{"compound": "ScGeSbTeSe3", "space_group": "Pm", "method": "DFT (PBE)", "remark": "doubtful: it includes the strain energy of another functional's geometry", "energy of mixing from ScGeSbTe4 and ScGeSbSe4 in the R3m structure [meV/atom]": -21.15}